DFT results

## c-boron arsenide, Co at the B position, spin magnetic moments of 2 and 3 μB in charge states 0 and -1, respectively
HISS results
remark: this method missed its lab check
transition level above valence band (0/-1): 0.35 eV
transition level below conduction band (0/-1): 1.80 eV

## IGZO (space group P2/m, no. 10), W at the In position, with an ordered cation distribution, In sublattice site surrounded by 6 O at 2.19 Å on average, net spin moment 0 μB when the charge is +3 and 1 μB when it is +2
DD-r²SCAN results
transition level above valence band (+3/+2): 2.49 eV
transition level below conduction band (+3/+2): 1.60 eV